First-principles data

When the (114) facet of Nb<sub>12</sub>InSn<sub>3</sub> (Pmmm) is calculated with DFT (PBEsol), the surface energy per unit area is 2.08 J/m^2. When the (311) facet of EuH (Fm-3m) is calculated with r2SCAN meta-GGA, the work function Φ is 2.74 eV. When the (10-14) facet of YZrN<sub>2</sub> (R-3m) is calculated with r2SCAN meta-GGA, the work function Φ is 1.72 eV. We ran HSE06 hybrid DFT on AgZn<sub>2</sub>AlSe<sub>4</sub> (I-42m) and found that its calculated E<sub>g</sub>^dir is 2.21 eV.